{"compound": "Si substituting for Al at the Σ5 (310)[001] symmetric tilt grain boundary in CsCl-type NiAl", "system": "one solute atom per 0.78 nm²", "method": "DFT (r2SCAN)", "remark": "not checked against measurements; the host has moments that may be an artifact", "ΔW_sep per solute atom (Rice-Wang), solute at the most stable site of either fracture surface, negative for embrittlement [eV]": -0.27, "ΔW_sep (solute at its lowest-energy fracture-surface site) [J m-2]": -0.06, "fracture-surface segregation energy, lowest over the sites of both surfaces, relative to substitutional solute in bulk NiAl (negative = attractive) [eV]": -0.54}